r2SCAN+rVV10 gives CsNaSb (I4/mmm) a distance to the convex hull of 56 meV/atom, an atomisation energy per atom of 2.11 eV/atom, a calculated density of 3.74 g cm⁻³ and a formation energy E_f calculated with spin–orbit coupling (SOC) of -0.540 eV/atom.